Simulation summary

Zr4Mn4Si7 [I4/mmm] by DFT (r2SCAN) → Fermi-level DOS projected onto Zr 4d orbitals (per eV per Zr atom) 0.63, Fermi-level DOS projected onto Mn 3d orbitals (per eV per Mn atom) 0.84, Fermi-level DOS projected onto Si 3p orbitals (per eV per Si atom) 0.13
SrCaCu2F8 [I-4] by DFT (r2SCAN) → first-neighbor distance r(Cu–F) 1.89 Å, first-neighbor distance r(Ca–F) 2.31 Å, first-neighbor distance r(Sr–F) 2.43 Å
BaCeCuS4 [P21/m] by DFT (r2SCAN) → mean Bader atomic volume of barium 26.0 Å^3, mean Bader atomic volume of cerium 18.3 Å^3, mean Bader atomic volume of copper 12.2 Å^3, mean Bader atomic volume of sulfur 26.0 Å^3
Sc6GeSb2Se3 [C2/m] by DFT (r2SCAN) → Fermi-level DOS projected onto Sc 3d orbitals (per eV per Sc atom) 0.59, Fermi-level DOS projected onto Ge 4s orbitals (per eV per Ge atom) 0.002, Fermi-level DOS projected onto Ge 4p orbitals (per eV per Ge atom) 0.067, Fermi-level DOS projected onto Sb 5s orbitals (per eV per Sb atom) 0.003, Fermi-level DOS projected onto Sb 5p orbitals (per eV per Sb atom) 0.090, Fermi-level DOS projected onto Se 4p orbitals (per eV per Se atom) 0.051